{"compound": "tetragonal Al4 Co3 Cu1", "space_group": "P4/mmm, no. 123", "system": "+2.4% strain along the [100] axis, no transverse cell relaxation", "method": "r2SCAN meta-GGA", "avg. NN distance rNN [Å]": 2.477, "minimum distance from Cu to its nearest neighbors [Å]": 2.572, "longest Cu–neighbour distance in the first coordination sphere [Å]": 2.996}
{"compound": "Hg3Cu7", "space_group": "C2/m", "system": "+3% uniaxial strain along [001], other dimensions held", "method": "r2SCAN meta-GGA", "avg. NN distance rNN [Å]": 2.624, "minimum distance from Hg to its nearest neighbors [Å]": 2.649, "longest Hg–neighbour distance in the first coordination sphere [Å]": 2.972}
{"compound": "tetragonal Al3 La2 Ni4 Si1", "space_group": "P-4m2, no. 115", "system": "at the lattice parameters of La2Pd4Al3Si", "method": "r2SCAN meta-GGA", "avg. NN distance rNN [Å]": 2.647, "mean first-shell distance at the Ni site [Å]": 2.504}
{"compound": "tetragonal Ba1 Cr1 S2", "space_group": "P4/nmm, no. 129", "system": "collinear uudd ordering", "method": "DFT (PBEsol)", "avg. NN distance rNN [Å]": 2.539}